Task: estimate the DFT (r2SCAN) result for an O atom (bonded to 2 In and 2 Ga at 1.89 to 2.47 Å) in non-crystalline In–Ga–Zn oxide with [In]:[Ga]:[Zn] = 1:4:1 (defect-free, quenched sample 8) (remark: such values missed their lab check; a learned potential made the glass).
Answer: ¹⁷O quadrupole coupling C_Q (eQV_zz/h) 3.81 MHz and EFG asymmetry parameter η 0.30

Task: estimate the DFT (PBEsol) result for the band of the antisymmetric Pt-C stretch of CH3 bonded to Pt (2 modes per cell) at the reacting site after the step Pt(MeCp)Me3 → C9H15Pt* + H* (Pt(MeCp)Me3 dissociates at a C-H bond of the ring's methyl) on bare Ru(0001) (1.0 nm² cell) (remark: the product may have lower forms).
Answer: average length of the stretching bonds 2.035 Å

Q: What does DFT (r2SCAN) give for interstitial H in amorphous In-Sn oxide (In:Sn = 9:1) (153-atom sample no. 2, Fermi level at the conduction band minimum, against ½H2) (remark: a learned potential made the glass; not checked against measurements; the trap may ionise in a larger cell)?
A: The energy of formation at the most favourable site as a hydroxyl group with two neighbouring trapped electrons (charge -1) is 0.84 eV.

Q: What does HSE06 on r²SCAN geometries give for an O atom (bonded to 3 Ga; 3.76 Å from the defect) (the higher in coupling of 2 such) at interstitial H (charge -1; as a hydroxyl; nearest metals Ga at 2.3 Å, Ga at 2.3 Å, Ga at 2.4 Å, Ga at 2.5 Å and Ga at 2.9 Å) in Ga2O3 in the amorphous state (remark: such values missed their lab check; a learned potential made the glass; metals trap two of the electrons; includes a lasting rearrangement of the glass)?
A: The ¹⁷O quadrupole coupling C_Q (eQV_zz/h) is 6.08 MHz.

Task: estimate the r²SCAN-D4/SMD//B3LYP-D4 result for cleavage of the SiHF-Si back bond (the Si-Si bond) by aqueous F⁻ and NH4⁺ on an edge of a ten-atom Si cluster capped with H, representing a Si(100) face (3 further explicit waters, etchant at 1 mol/L, its parts already together, associative path) (remark: this method missed its lab check).
Answer: reactant-complex free energy at 25 °C, referenced to the free reactants 13.4 kJ/mol, relative Gibbs energy of intermediate 1 (adduct, 25 °C, separated reactants = 0) 10.7 kJ/mol, G(INT2) − G(separated reactants) at 25 °C (bond broken, new group on the center) 53.8 kJ/mol, ΔG(isolated reactants → IM3) at 25 °C (bond broken and new group on the center in IM3) 54.8 kJ/mol, G(TS4) − G(separated reactants) for H transfer at 25 °C 49.6 kJ/mol and Gibbs free energy change from the separated reactants to the product complex at 25 °C -69.7 kJ/mol

Q: What does ωB97M-V//r²SCAN+rVV10 give for the reaction Hf(OCH3)2* + F* + Si(CH3)3(OCH3)(g) → Hf(OCH3)3* + SiF(CH3)3(g) at a top Hf atom (originally bonded to 6 F; already out on the surface, 6.3 Å from its lattice site) on fluorinated (-111) surface of monoclinic HfO2 with 18.3 F atoms per nm² (in a rebuilt form of the surface, 1.31 nm² cell) (remark: not checked against measurements; includes a rearrangement of the surface; the surface has many rebuilt forms, and lower ones may exist; the surface is metastable, as it has a lower form)?
A: The reaction energy for uptake of the ligand is -0.35 eV.

Task: estimate the rev-vdW-DF2 on r²SCAN+rVV10 geometries result for the reaction Si-CH3 + CH3OH → Si-OCH3 + CH4 of one molecule with one Si-CH3 bond in OSG network (SiCOH) of composition Si22C22O33H66 with as many CH3 groups as silicon atoms (at one 1.84 Å bond picked as typical, with the attacked Si bonded to 3 O and 1 C, and the leaving C to 3 H and 1 Si at angles of 110°, 111° and 113° to the bond) (remark: the same calculation in r2SCAN+rVV10 missed its lab check on reaction energies; the glass is a bond-switching model).
Answer: reaction energy (relative to the gas-phase molecule and pristine glass, by-product in the gas phase, negative if exothermic) -1.14 eV

Q: What does TASK give for Zn replacing Hf near the interface of an amorphous HfO2 layer on amorphous InGaZnO4 (1.3 Å into the amorphous HfO2 from interface 2, at a site bonded to 6 O) (remark: one site in one model; the glass itself may hold the carrier; includes a wider rearrangement of the stack; involves a charge at which the stack's own anions bond to each other; the same calculation in HSE06 missed its lab check)?
A: The trap energy E_T − E_V for the +2/0 transition, with respect to the a-InGaZnO4 valence band is 0.61 eV.

Q: What does DFT (r2SCAN) give for P on Ge's site in alpha-quartz GeO2 in P3121 (charge +1, C2 symmetry, local vibrational mode: the 2nd highest of 9, mainly a stretch of O-P)?
A: The kinetic energy distribution (KED) fraction for the most strongly contributing of 3 O atoms located 1.54 Å from the defect P is 0.36, the KE(defect P)/KE(mode) is 0.30, the fraction of the mode's kinetic energy on an O atom 1.54 Å from the defect's P (2nd largest fraction among 3 such atoms) is 0.17, the fractional contribution to the mode's kinetic energy from the 3rd largest contributor of 3 oxygen atoms 1.54 Å from the defect's phosphorus is 0.04 and the vibration angle of the defect's P atom with respect to the c-axis is 59 degrees.

Q: What does RPBE on rescaled r²SCAN geometries give for Ru2Al3 in I4/mmm (remark: not checked against measurements)?
A: The ballistic conductance per cross-sectional area of the bulk crystal for [1-10] transport at 300 K is 0.501 ×10¹⁵ S/m².

Q: What does DFT (r2SCAN) give for a titanium-on-zinc substitution in zincblende zinc sulphide (in its lowest form at each charge) (remark: not checked against measurements)?
A: The charge-state transition level (+/0) referenced to the VBM is 1.50 eV, the pressure coefficient of the energy separation from the VBM up to the (+1/0) level is -8 meV/GPa and the rate of change with pressure of E_C − E_T for the (+1/0) level is 67 meV/GPa.

Q: What does RPBE//r²SCAN+rVV10 give for the reaction N(surface) + 3/2 Cl2(g) → 3 Cl(surface) + 1/2 N2(g) on initially bare ZrN(100), after replacing 1.2 N per nm² by 3 Cl each (0.84 nm² cell) (remark: not checked against measurements)?
A: The mean differential reaction energy over the range from zero to this coverage is -5.67 eV.

Task: estimate the transition-state theory on HSE06-D3(BJ)//r²SCAN+rVV10 with a ωB97M-V cluster correction result for the reaction O-Sn(NMe2)3* + N2H4 → O-Sn(NMe2)2(NHNH2)* + HNMe2 (co-reactant's ligand exchange; following O-H* + Sn(NMe2)4 → O-Sn(NMe2)3* + HNMe2; the grafted Sn is bonded to one O of the surface) on low-cristobalite SiO2(101) carrying 4.9 single (Q³) SiOH groups per 100 Å² (1.63 nm² cell) (remark: r2SCAN+rVV10 missed its lab check on barriers; a barrierless path may exist; the products lie above the transition state).
Answer: log10 of the rate constant (s⁻¹) for reaction from the adsorbed state at 100 °C 11.4, log10 of the rate constant (s⁻¹) for reaction from the adsorbed state at 200 °C 11.7, log10 of the rate constant (s⁻¹) for reaction from the adsorbed state at 300 °C 11.9 and log10 of the rate constant (s⁻¹) for reaction from the adsorbed state at 400 °C 12.0

Task: estimate the ωB97M-V//ωB97X-D3(BJ) result for the Co(C2H5)Cl···Al(C2H5)2Cl product complex formed by gas-phase ligand exchange between CoCl2 and Al(C2H5)3 (quartet) (remark: not checked against measurements).
Answer: ΔH(298 K) relative to separated reactants -161.3 kJ/mol

Task: estimate the hybrid DFT (HSE06) result for a pair made of a substitutional indium impurity and an iron interstitial defect in c-silicon (net spin 4 μB at charge +1 and 3 μB at charge 0) (remark: such values missed their lab check).
Answer: emission FWHM at 0 K for electron capture in charge state +1 0.09 eV

Q: What does DFT (LDA) give for anatase TiO2 with 1 Zn for Ti and 2 F for O in 16 formula units (lowest arrangement found, stress-free, space group P-4m2, the ideal anatase cell's axes a ≤ b) (remark: not checked against measurements)?
A: The a-axis lattice constant is 3.754 Å, the unit-cell dimension b is 3.754 Å, the unit-cell edge length c is 9.468 Å and the V_f.u. is 33.36 Å^3.

Q: What does HSE06 ΔSCF on r²SCAN+rVV10 geometries give for a C atom (bonded to 3 H and C) of intact adsorbed EtOH on fluorinated monoclinic HfO2(001), with 7.6 bridging F per nm² (coverage 0.95 per nm²) (remark: its lab check passed, but had no case like this; one of several forms of this termination; the surface is metastable, as it has a lower form)?
A: The C 1s core-level binding energy (CLBE, from the surface's pre-adsorption vacuum level, aligned to one measured peak) is 290.99 eV.

Task: estimate the DFT (r2SCAN) result for AlP (F-43m) with Mg on 3.12% of the Al sites (7.6×10²⁰ cm⁻³) (periodic array of neutral dopants, at the undoped r2SCAN lattice, no spin-orbit coupling) (remark: the same calculation in HSE06 missed its lab check).
Answer: conductivity effective mass of the undoped host with the same number of holes in the rigid-band model 0.642 m_0 and unscreened intraband plasma energy ħω_p of the dopant-free host with the Fermi level rigidly shifted to the same hole density 1.28 eV

Q: What does HSE06 on r²SCAN geometries give for an In atom (with a share of the trapped electrons; neighbours O at 2.09, 2.16 and 2.19 Å; nearest metal Zn at 2.71 Å; 2.82 Å from the defect) at an O vacancy holding one H (charge -1; as H on metal; the missing O was bonded to 1 Ga and 3 Zn; nearest metals Zn at 1.7 Å, Ga at 2.1 Å, Zn at 2.5 Å, Zn at 2.8 Å and In at 2.8 Å) in amorphous In-Ga-Zn oxide (In:Ga:Zn = 2:1:2) (remark: such values missed their lab check, which had only other elements; a learned potential made the glass; it may ionize in a larger cell; metals trap two of the electrons, and in HSE06 such forms are almost never as stable as charge +1)?
A: The ¹¹⁵In nuclear quadrupole coupling constant (C_Q) is 299 MHz and the EFG asymmetry parameter η is 0.03.

Q: What does PBE0-D3(BJ)/SMD//B3LYP-D4 give for OH⁻-mediated Hf–O bond cleavage in Hf(OH)3–OY(OH)2(H2O) in water, a cluster model of doped or mixed HfO2 (3 further explicit waters, etchant at 1 mol/L, hydrolysis) (remark: this method missed its lab check; includes the metal's uptake of water; the metal may hold too few waters; forms with a further bridge, which can be much lower, were left out)?
A: The G(TS) − ΣG(isolated reactants) for Hf–O bond cleavage at 25 °C is -49.4 kJ/mol and the Gibbs free energy change from the separated reactants to the product complex at 25 °C is -74.0 kJ/mol.

Task: estimate the RPBE//r²SCAN+rVV10 result for the reaction Zr(HCOO)* + 3 F* → ZrF3(HCOO)(g) at the added Zr atom (originally bonded to 6 F) on β-ZrF4(100) with one added ZrF4 unit (1.54 nm² cell) (remark: not checked against measurements).
Answer: E_des(etch product) -0.17 eV

Q: What does r²SCAN on r²SCAN+rVV10 geometries give for intact adsorbed CH3 on adsorbate-free Rh(111) (coverage 1.01 per nm²)?
A: The adsorbate-modified work function is 4.77 eV.

Q: What does hybrid DFT (HSE06) give for an N vacancy near the interface of pseudomorphic Al0.5Ga0.5N on GaN(0001) (1.6 Å into the GaN from interface 1, the Ga face, (0001), of GaN against Al0.5Ga0.5N, at a site bonded to 4 Ga) (remark: one site in one model; a metastable level; this method missed its lab check)?
A: The vertical transition level relative to the valence band maximum of GaN, q = +3 → +2 is 1.44 eV, the E(q = +2, geometry of q = +3) − E(q = +2, relaxed geometry) is 0.96 eV, the vertical transition level relative to the valence band maximum of GaN, q = +2 → +3 is -0.31 eV, the E(q = +3, geometry of q = +2) − E(q = +3, relaxed geometry) is 0.79 eV and the configuration coordinate displacement ΔQ for the +3/+2 transition is 3.9 amu^½ Å.

Q: What does DFT (r2SCAN) give for (111) cleavage through a layer of interstitial N in Ir (iridium) in Fm-3m, No. 225 (3.91 N per nm² or 1 per 4 primitive cells of the plane, neutral cell, cut between atomic planes 2.22 Å apart) (remark: not checked against measurements)?
A: The change in unrelaxed cleavage energy per N atom with respect to the pristine crystal is -1.99 eV, the maximum traction under rigid separation is 37.3 GPa and the peak traction change Δσ_max/σ_max,0 relative to the pure crystal is -12.0 %.